Computed values

| Crystal | Space group | Case | Functional | Remark | Result |
|---|---|---|---|---|---|
| ZnSe | - | Ag-for-Zn substitution, spin state with total moment 1 μB for defect charge 0 and 0 μB for defect charge -1 | r2SCAN + one-dimensional multiphonon theory with HSE06 coupling | from an extrapolated curve; such values missed their lab check badly, and real capture can be far faster | direct multiphonon-emission cross section for valence-band hole capture at room temperature, q = -1 2.2e-14 cm² |
| monoclinic ZrO2 | P2_1/c | C-for-O substitution next to a Nb-for-Zr substitution, charge 0, spin 1/2, on the O site with 4 Zr at a mean 2.21 Å, about C1 symmetry, nucleus: Nb with 6 O at 1.94 to 2.33 Å and 1 C at 2.01 Å, part of the defect, 2.01 Å from the atom with the most spin | PBEsol on HSE06 geometries | this charge is never the stable one | Voronoi atomic spin population ρ -0.002 electrons |
| AlN | - | B-for-Al substitution next to an Y-for-Al substitution, charge -1, spin 1/2, about Cs symmetry, nucleus: B with 3 N at 1.52 to 1.59 Å and 2 Al at 2.38 to 2.39 Å, part of the defect and with the most spin | HSE06 | - | nuclear quadrupole coupling constant of ¹¹B -0.39 MHz; EFG asymmetry parameter η 0.56; Voronoi atomic spin population ρ 0.430 electrons; l = 0 projected spin population in the atom's PAW sphere 0.026 electrons; spin-up minus spin-down p occupation in the atom's PAW sphere 0.219 electrons |
| reaction Ti(CH3CH(CH3)O)4* → Ti(CH3CH(CH2)O)(CH3CH(CH3)O)3* + H* on Si/Ti-terminated C54-TiSi2(131) (axes a < b < c) | - | - | optB88-vdW//rev-vdW-DF2 | this method puts whole depositions too far uphill | ΔE of reaction with adsorbates at infinite separation 0.27 eV |
| bare Ta(110) | - | ordered monolayer of the amine C8H19N (R-NH2 → RNH2*, R = octyl), 4.35 molecules per nm², 1 per cell | rev-vdW-DF2 | this kind of calculation missed its lab check; such tilts were far too large | inclination of the molecular tails to the surface normal 32 deg |
| interstitial C near the interface of amorphous HfO2 on amorphous InGaZn4O7 | - | 4.3 Å into the amorphous HfO2 from interface 1, bonded to 3 O at charge +4, bonded to 1 Hf + 2 O at charge +2, Fermi level at the VBM of amorphous InGaZn4O7, against graphite | HISS | one site in one model; includes a wider rearrangement of the stack; not converged with the cell's size; not checked against measurements | E^f (q = +4) -11.52 eV; E^f (q = +3) -6.87 eV |
| gaseous EtSH | - | name: ethanethiol | G0W0@ωB97X-D3(BJ)//ωB97X-D3(BJ) | - | E_B of occupied level 1 (numbered from the HOMO, degenerate levels grouped) 9.3 eV; E_B of occupied level 2 (numbered from the HOMO, degenerate levels grouped) 11.8 eV; E_B of occupied level 3 (numbered from the HOMO, degenerate levels grouped) 13.0 eV; E_B of occupied level 4 (numbered from the HOMO, degenerate levels grouped) 13.6 eV; E_B of occupied level 5 (numbered from the HOMO, degenerate levels grouped) 14.3 eV; E_B of occupied level 6 (numbered from the HOMO, degenerate levels grouped) 15.2 eV |
| ferroelectric Pca2_1 ZrO2(001) film sandwiched between Ti-terminated TiN(111) electrodes under short-circuit conditions | - | 8 cation planes thick, rock-salt TiN strained to fit the film, abrupt single-domain model, polarization counted from cubic fluorite, with 1/2 O removed for each outermost cation at its top interface, polarized toward the top interface | TASK on r2SCAN+rVV10 geometries | not checked against measurements; a band edge is near the Fermi level in r2SCAN+rVV10, so carriers may spill into the film; electrons in the film probably pin an interface's barrier; a band edge is near the Fermi level in r2SCAN+rVV10, so carriers may spill into the film in the reference capacitor; electrons in the film probably pin an interface's barrier in the reference capacitor | change in the top electron barrier on going from the stoichiometric to the off-stoichiometric interface -0.08 eV |
| gaseous TeMe(OtBu) | - | name: (tert-butoxo)(methyl)tellurium | binary-encounter-Bethe (BEB) theory on G0W0 levels//ωB97X-D3(BJ) | not checked against measurements | total electron-impact ionization cross section at 8 eV 0.0915 Å²; total electron-impact ionization cross section at 10 eV 0.817 Å²; total electron-impact ionization cross section at 12 eV 1.82 Å²; total electron-impact ionization cross section at 15 eV 4.15 Å²; total electron-impact ionization cross section at 20 eV 9.16 Å²; total electron-impact ionization cross section at 30 eV 16.1 Å² |
| metal-insulator-metal stack (amorphous Al2O3, W(110) electrodes, O excess of 6.2 atoms/nm²) | - | O atom (bonded to 3 Al at 1.70 to 1.86 Å; 2.7 Å from the defect's centre; 3.3 Å into the amorphous Al2O3 from the electrode's outer plane) at interstitial O (1.4 Å outside the electrode's outer plane) in a stack | PBEsol ΔSCF on r2SCAN geometries | atoms' shifts narrowly missed their lab check; one small model of the interface; the stack has a lower, rebuilt form; the oxide's binding energies are probably too high | O 1s BE (vs. E_F, calibrated to one measured line) 531.78 eV |
| amorphous In-Ga-Zn oxide (In:Ga:Zn = 1:3:6) | - | O atom (bonded to 1 In, 1 Ga and 2 Zn; 3.32 Å from the defect) at an O vacancy (charge +2; the missing O was bonded to 1 In and 3 Zn; nearest metals Zn at 2.2 Å, Zn at 2.2 Å, Zn at 2.3 Å, In at 2.4 Å and Zn at 3.0 Å) | HSE06 on r2SCAN geometries | such values missed their lab check; a learned potential made the glass; includes a lasting rearrangement of the glass | ¹⁷O C_Q 2.03 MHz |
| NiSi2 | Fm-3m | Pt migration by the vacancy mechanism, on Si's site, paired with a vacancy of Si | r2SCAN | - | net Bader charge of the Pt atom in the transition state -2.48 e; transition-state platinum magnetic moment 0 μ_B; defect relaxation volume in the saddle-point configuration -2.1 Å^3; shortest Pt-Si interatomic distance at the saddle point 2.29 Å; shortest Pt-Ni interatomic distance at the saddle point 2.63 Å |
| the aqueous cleavage of the Si-H bond of Si(SiH3)2(OH)-H (a cluster model of silicon) by F⁻ with NH4⁺ | - | 3 further explicit waters, etchant at 1 mol/L, its parts already together, associative path | PBE0-D3(BJ)/SMD//B3LYP-D4 | this method missed its lab check | ΔG of the reactant complex vs. separated reactants (25 °C) 12.5 kJ mol⁻¹; relative Gibbs energy of TS1 (Si-F formation, 25 °C, separated reactants taken as zero) 43.7 kJ mol⁻¹; ΔG(separated reactants → intermediate adduct) at 25 °C 37.7 kJ mol⁻¹; ΔG(separated reactants → TS2) for Si–H bond cleavage with transfer of H at 25 °C 64.1 kJ mol⁻¹; ΔG(separated reactants → product complex) at 25 °C -42.2 kJ mol⁻¹ |
| the aqueous cleavage of the Si-O bond of Si(OSiH3)F2-OSiH3 (a cluster model of SiO2) by acid hydrolysis with H3O⁺ | - | 2 further explicit waters, etchant at 1 mol/L, associative path | ωB97M-V/SMD//B3LYP-D4 | this method missed its lab check; a lower path may exist; probably too high, as the hydronium must stay beside the bond | contribution of the gas-phase electronic energy to Δ‡G at T = 25 °C 23.4 kJ mol⁻¹; solvation contribution to the Gibbs free energy of activation (implicit solvent, 25 °C) 2.9 kJ mol⁻¹; ZPE part of the Gibbs barrier (25 °C) 4.2 kJ mol⁻¹; ΔH‡_thermal (25 °C, excl. ZPE) -1.0 kJ mol⁻¹; −TΔS contribution to ΔG‡ at 25 °C 54.2 kJ mol⁻¹ |
| short-circuited WSi2(110)/wurtzite ZnO(0001)/WSi2(110) capacitor | - | 8 cation planes thick, tetragonal WSi2 strained to fit the film, abrupt single-domain model, at the interface that the polarization points toward | r2SCAN+rVV10 | not checked against measurements; the electrode is strained by up to 5.8% | distance between the film's outermost cation plane and the first electrode plane 2.51 Å; Δz_buckling (first electrode layer) 0.35 Å; net Bader charge on the half of the electrode adjacent to the interface -0.74 e/nm²; mean Bader charge on the outermost oxygen atoms of the film -1.25 e; z(outermost O) − z(outermost cations) in the film (z pointing outward) -0.66 Å |
| amorphous mixed oxide of indium, gallium and zinc in the atomic proportions 3:2:1 | - | In atom (neighbours O at 1.98, 2.09, 2.12, 2.20 and 2.29 Å; nearest metal Ga at 2.93 Å; 2.26 Å from the defect) at an O vacancy (charge +2; the missing O was bonded to 1 In, 2 Ga and 1 Zn; nearest metals In at 2.3 Å, Zn at 2.4 Å, Ga at 2.6 Å, Ga at 2.7 Å and Ga at 3.1 Å) | r2SCAN | such values missed their lab check, which had only other elements; a learned potential made the glass | ¹¹⁵In NQCC (C_Q) 307 MHz; EFG asymmetry parameter η 0.58 |
| amorphous In-Zn oxide (In:Zn = 1:3) | - | O atom (bonded to 1 In and 3 Zn; 2.90 Å from the defect) at an O vacancy (charge 0; the missing O was bonded to 2 In and 1 Zn; nearest metals Zn at 1.2 Å, In at 1.9 Å, In at 2.1 Å, Zn at 3.2 Å and Zn at 3.4 Å) | r2SCAN | not checked against measurements; a learned potential made the glass; with the core hole its sign may differ | initial-state contribution to the O 1s binding energy shift from the average over O atoms in the defect-free film 0.13 eV; initial-state ΔBE(O 1s) vs. the same atom without the defect 0.09 eV |
| clean wz-ZnO(10-10) surface | - | F atom (in F5Mo; bonded to Mo, and to Zn of the surface; F-Mo 2.09 Å, F-surface Zn 1.94 Å) of reacted MoF6 (split into F5MoO (with O from the slab, on Zn) and F (on Zn)), areal coverage of 0.75 per square nanometer | r2SCAN ΔSCF on r2SCAN+rVV10 geometries | its lab check passed, but had no case like this; other products may be lower | binding energy E_b of the fluorine 1s level with respect to the vacuum level of the surface without adsorbates (calibrated to one measured line) 689.73 eV |
| reaction Al(dmap)I* → Al(dmap)* + I* on Al/Cu-terminated θ-CuAl2(101) | - | dmap: 1-dimethylamino-2-propoxide | rev-vdW-DF2 | - | length of the breaking Al-I bond in the transition state 3.40 Å; ν‡ (magnitude of the imaginary frequency, fixed slab) 49 cm⁻¹; net charge on the adsorbate at the saddle point (Bader partitioning) -0.20 e; ΔE_ZPE‡ for the forward reaction -0.02 eV |
| amorphous In-Ga-Zn oxide (In:Ga:Zn = 3:1:1) | - | O atom (of a hydroxyl; neighbours Ga at 1.88 Å (which has 4 O), Zn at 2.15 Å (5 O), In at 2.32 Å (6 O); H at 1.023 Å; 1.02 Å from the defect) at interstitial H (charge +1; as a hydroxyl; nearest metals In at 2.5 Å, Ga at 2.6 Å, Zn at 2.6 Å, In at 2.6 Å and In at 2.7 Å), 1 eV broadening, energy scale calibrated to ZnO's measured peak | r2SCAN with half a core hole | not checked against measurements; a learned potential made the glass | X-ray absorption cross-section σ at O K-edge peak 1 of 3 0.96 Mb; absolute height of the 2nd of 3 peaks in the oxygen K-edge absorption spectrum 0.93 Mb; oxygen K-edge X-ray absorption cross section at peak 3 of 3 1.12 Mb |
| β-Si3N4(0001) with 6.0 NH2/nm² and 6.0 NH/nm² | - | band of the symmetric C-H stretch of CH3 bonded to N (mixed with the C-H stretch of CH2 bonded to C and N; one mode per cell) at the reacting site before the step N-Hf(NH2)(NEtMe)2* + NH3 → N-Hf(NH2)2(NEtMe)* + HNEtMe (earlier: Hf(NEtMe)4 binds at N-H and loses NEtMe as HNEtMe, then NH3 replaces the grafted group's NEtMe with NH2, releasing HNEtMe), A_cell = 1.5 nm² | PBEsol | - | ⟨d⟩ of the stretching bonds 1.114 Å |
| Hf_Ru substitutional defect in amorphous Ru72B28 | - | sample mean, one value per site | RPBE on r2SCAN geometries | the same calculation in r2SCAN missed its lab check; a learned potential made the glass; some hops differ from the host atom's; only 1 site gave a value; sites were chosen for an easy hop of the host's atom | Q − Q_self for the vacancy hop, with Ru as the self-diffusing atom (barrier difference less binding) -1.39 eV |
| Zn(C2H5)(acac)(ads) → Zn(C2H5)(ads) + acac(ads) on Pt(111) | - | acac: acetylacetonate | harmonic transition-state theory on r2SCAN+rVV10//rev-vdW-DF2 | the same calculation in rev-vdW-DF2 missed its lab check on barriers; a bond is so stretched that an adsorbate may be little more than its pieces; a pose with a barely broken bond is lower | 200 °C forward rate constant, log10(k/s⁻¹) 4.8; 300 °C forward rate constant, log10(k/s⁻¹) 6.6; 400 °C forward rate constant, log10(k/s⁻¹) 7.8 |
| amorphous In-Ga-Zn oxide (In:Ga:Zn = 2:1:2) | - | O atom (bonded to 3 In; 2.62 Å from the defect) at an O vacancy holding one H (charge -1; as H on metal; the missing O was bonded to 3 In and 1 Zn; nearest metals In at 1.8 Å, In at 2.2 Å, Zn at 2.2 Å, In at 2.3 Å and Zn at 3.7 Å) | r2SCAN | such values missed their lab check; a learned potential made the glass; it may ionize in a larger cell; metals trap two of the electrons, and in HSE06 such forms are almost never as stable as charge +1 | ¹⁷O C_Q 3.65 MHz; EFG asymmetry parameter η 0.23 |